Simulation summary

PBEsol run on MgCdS2 (space group R3m), +2% biaxial strain in the (0001) plane (remark: without LO-TO splitting) finished: highest phonon wavenumber at q = 0 (without LO–TO splitting) = 329 cm-1
PBE+U run on olivine LiCoAsO4 finished: total magnetic moment per atom = 0.00 μB per atom
PBEsol run on monoclinic Be2MgZn2O5 (space group Cm, No. 8), biaxially strained by +3% in the (001) plane, cell otherwise fixed finished: calculated E_g^dir = 2.124 eV
PBE run on cubic Ge3N4 (space group I-43d, No. 220), (110) plane strained biaxially by -0.75% finished: calculated density = 5.663 g cm⁻³, ⟨d_NN⟩ = 1.856 angstrom, shortest Ge–X distance (X in the first shell) = 1.855 angstrom, maximum distance from Ge to its first-shell neighbors = 1.863 angstrom, lattice strain perpendicular to the (110) planes = 0.422 %; vs expt.: unstrained Ge3N4 (phase not stated): density = 5.25 g/cm³ (300 K)
PBEsol run on rhombohedral GaBP2 (space group R3m, No. 160) finished: mean atomic volume = 15.6 Å^3/atom
MACE-MPA-0 (machine-learned potential) run on monoclinic CSi11 (space group Cm, No. 8) finished: mean atomic volume = 18.8 Å^3/atom
PBE run on orthorhombic AlCu (space group Cmmm, No. 65), with the lattice vectors of CoCu finished: DOS near E_F (about ±0.2 eV) = 0.252 states/eV per atom, average electron speed at the Fermi level = 9.692 10⁵ m/s
r²SCAN+rVV10 run on tetragonal Pb2ZnBr6 (space group I4/mmm, No. 139), with the lattice vectors of Pb2ZnCl6 finished: calculated bandgap = 1.77 eV
PBE run on tetragonal Sn2CO2 (space group I-4m2, No. 119), pressurized to 1.5 GPa (remark: doubtful: the gap is so narrow that the bands may be crossed or inverted) finished: calculated bandgap = 0.04 eV
PBEsol run on tetragonal HfSi5N8 (space group I-4, No. 82) (remark: doubtful: it includes the strain energy of another functional's geometry) finished: E_f = -1.05 eV atom⁻¹
PBEsol+D3(BJ) run on Bi3Se4, two-dimensional crystal finished: calculated bandgap = 0.00 eV
PBE run on hexagonal MoSiC2 (space group P63mc, No. 186), (0001) plane strained biaxially by +1% (remark: doubtful: the average over energy may be far from the value at the Fermi level itself, and can even change the other way) finished: DOS near E_F (about ±0.2 eV) = 0.343 states/eV per atom